Simulation summary

According to r2SCAN+D3(BJ)-ATM, neutral interstitial Mo in MoK2O3S (C2/m) (28-atom cell, chemical potentials of the pure elements) has an E_form of 4.10 eV. According to r2SCAN meta-GGA, a neutral As antisite on the Sb site (site 1 of 3) in AlIn3AsSb3 (P3m1) (32-atom cell, chemical potentials of the pure elements) has an E_form of -0.31 eV. According to r2SCAN meta-GGA, a neutral In vacancy in CrInCuS4 (Imma) (28-atom cell, chemical potentials of the pure elements) has an E_form of 4.02 eV. At the rVV10 level, a neutral Sn vacancy (site 2 of 2) in Sn2CdPbSe4 (Pm) (32-atom cell, chemical potentials of the pure elements) shows an E_form of 1.26 eV.